DFT results

silylated SiO2 (α-cristobalite, (101) face) with 2.4 –OSi(CH₃)₃ and 2.4 residual OH per nm², O atom (in a molecule with no bond to the surface; bonded to H and C; donating an H bond to O) of intact adsorbed acetic acid, adsorbate coverage of 0.61 per nm² | HSE06 ΔSCF on r2SCAN+rVV10 geometries (remark: its lab check passed, but had no case like this; one of several forms of this termination; at best metastable, as a reacted form is lower) | O 1s XPS peak position on a binding-energy scale zeroed at the adsorbate-free surface's vacuum level and calibrated with one measured line 538.58 eV | E_B(O 1s) − E_B(substrate O 1s) 1.36 eV
complexation equilibrium [ZrF5(H2O)]⁻(aq) + F⁻(aq) ⇌ [ZrF6]²⁻(aq) + H2O | DLPNO-CCSD(T)/CBS//B3LYP-D4 plus ωB97M-V/SMD solvation with no outer waters (remark: the same calculation in ωB97M-V/SMD missed its lab check; the method's mean absolute error on like measurements is 9.5 log units) | base-10 logarithm of the binding constant K at 25 °C 17.2
the reaction CH2NH* → CH2* + NH* on Si-terminated tetragonal WSi2(112) | harmonic transition-state theory on optB88-vdW//rev-vdW-DF2 (remark: the same calculation in rev-vdW-DF2 missed its lab check on barriers; the surface itself rearranges) | log10 k_b (s⁻¹ per site, unit coverages) at 300 °C -2.9
CaPdPb (space group P-62m), r2SCAN structure | HSE06 + Boltzmann transport with a constant mean free path (remark: the same calculation in r2SCAN missed its lab check) | ordinary R_H at 295 K (H ∥ a, low-field limit, negative if electron-like) 2.54 ×10⁻¹⁰ m³/C | normal Hall coefficient at 295 K in a weak magnetic field parallel to c (negative for n-type conduction) 7.84 ×10⁻¹⁰ m³/C | low-field ordinary Hall constant at 295 K, averaged over field directions (positive if hole-like) 4.31 ×10⁻¹⁰ m³/C